Computed values

According to r²SCAN with HSE06 band edges, Cd on C's site in 4H-SiC in P63mc (on the 2b site with 4 Si neighbours at a mean 1.88 Å) (remark: a further charge may be stable) has a most positive stable charge state of 4 e and a lowest stable charge state of -1 e.
At the DD-RSH-CAM level, Si-site P (P$_\text{Si}$) in β-Si$_3$N$_4$ (remark: this method missed its lab check) shows a most positive stable charge state of 1 e and a lowest stable charge state of -3 e.
According to HSE06, W-site Mo (Mo$_\text{W}$) in WO$_3$ in P2$_1$/c (remark: the carriers may be the host's own; a charge may not be stable; a further charge may be stable) has a most positive stable charge state of 2 e.
At the r²SCAN with HSE06 band edges level, Ga-site vanadium in GaInZnO$_4$ in R3m (remark: this method missed its lab check) shows a most positive stable charge state of 2 e and a lowest stable charge state of 0.00 e.
At the r²SCAN with HSE06 band edges level, In-site Ca (Ca$_\text{In}$) in Al$_7$InN$_8$ in Cm (alloy with ordered site occupancies) (remark: a further charge may be stable; this method missed its lab check) shows a most positive stable charge state of 0.00 e and a lowest stable charge state of -1 e.
At the DD-RSH-CAM level, Al-site Hf (Hf$_\text{Al}$) in Al$_7$ScN$_8$ in Cm (ordered alloy, Wyckoff position 2a, coordinated by 4 N at an average distance of 1.91 Å) (remark: a lower state may be missing; a further charge may be stable; this method missed its lab check) shows a most positive stable charge state of 1 e and a lowest stable charge state of -1 e.
According to DD-RSH-CAM, O-site H (H$_\text{O}$) in cubic Y$_2$O$_3$ in Ia$\bar{3}$ (remark: the carriers may be the host's own; a further charge may be stable; this method missed its lab check) has a most positive stable charge state of 1 e.
According to r²SCAN with HSE06 band edges, Al-site Sb (Sb$_\text{Al}$) in Al$_7$BN$_8$ in Cm (chemically ordered alloy, 4b site, 4 N neighbors, mean bond length 1.90 Å) has a most positive stable charge state of 2 e.